Crystal & Space group & System & Method & Remark & Difference in adsorption energies (H minus O) at the r²SCAN level [eV] \\
\hline
NiAu$_7$In & P312 & slab: large & r2SCAN & −1.19 eV on another face & -2.37 \\